rev-vdW-DF2 predicts that the reaction SiH2F* → SiHF* + H* on Si-terminated MnP-type RhSi(011) (axes b < a < c) (remark: the saddle is mainly another motion than the bond's breaking) has a Si-H distance in the transition state (breaking bond) of 1.70 Å, a magnitude of the transition state's imaginary frequency (rigid slab) of 107 cm-1, a net Bader charge on the adsorbate in the transition state of 0.01 e and a zero-point correction to the forward barrier of -0.05 eV.